Simulation summary

MgPdAuZn, (110)-oriented slab, approximately 13 Å thick, with Pt on the outermost Au sites / DFT-PBEsol / avg. NN distance rNN: 2.642 Å / z_max − z_min of the atomic positions: 11.39 Å / shortest interatomic distance between a substituted site and the remainder of the film: 2.566 Å